Cm2SeF4 [R-3m] / hybrid DFT (HSE06) / theoretical band gap: 4.38 eV